DFT-PBE gives BaSc2S4 (R-3m, No. 166) an atomic volume of 26.1 Å^3/atom.